Simulation summary

CrFeIr2 (Pmmm) | DFT (r2SCAN) | permittivity at 633 nm (ε1): -2.8 | permittivity at 633 nm (ε2): 41
NdPtGe2 (Immm) | DFT (r2SCAN) | permittivity at 633 nm (ε1): 5.1 | permittivity at 633 nm (ε2): 18
HfRu2Zn (P4/mmm) | DFT (r2SCAN) | permittivity at 633 nm (ε1): 6.2 | permittivity at 633 nm (ε2): 12
La4Ir2Te (R-3m) | r²SCAN+rVV10 | permittivity at 633 nm (ε1): 1.7 | permittivity at 633 nm (ε2): 7.9
KPtGe2 (Cmcm) | DFT (r2SCAN) | permittivity at 633 nm (ε1): -0.75 | permittivity at 633 nm (ε2): 12
B2 GdAu | DFT (r2SCAN) | permittivity at 633 nm (ε1): -4.2 | permittivity at 633 nm (ε2): 10
SrGaBi (Pnma) | r²SCAN+rVV10 | permittivity at 633 nm (ε1): 9.6 | permittivity at 633 nm (ε2): 18
SrMgIn (P4/nmm) | DFT (r2SCAN) | permittivity at 633 nm (ε1): -10 | permittivity at 633 nm (ε2): 23
Sc2HfZr3N6 (C2/m) | DFT (r2SCAN) | permittivity at 633 nm (ε1): -8.6 | permittivity at 633 nm (ε2): 1.6
ZrFeCoSi2 (I-4m2) | DFT (r2SCAN) | permittivity at 633 nm (ε1): 1.8 | permittivity at 633 nm (ε2): 15
Y5Ir4In (P4/mmm) | DFT (r2SCAN) | permittivity at 633 nm (ε1): -5.3 | permittivity at 633 nm (ε2): 12
Mn2PaO6 (I4/mmm) | r²SCAN+U | permittivity at 633 nm (ε1): 5.1 | permittivity at 633 nm (ε2): 3.2
LaSb3 (Pm-3m) | r²SCAN+rVV10 | permittivity at 633 nm (ε1): -11 | permittivity at 633 nm (ε2): 25
In4SnTe5 (I4/mmm) | r²SCAN+rVV10 | permittivity at 633 nm (ε1): 13 | permittivity at 633 nm (ε2): 13
HfNi2ZnAl4 (I4/mmm) | DFT (r2SCAN) | permittivity at 633 nm (ε1): 4.3 | permittivity at 633 nm (ε2): 16
EuZrAs2 (R-3m) | DFT (r2SCAN) | permittivity at 633 nm (ε1): 6.6 | permittivity at 633 nm (ε2): 13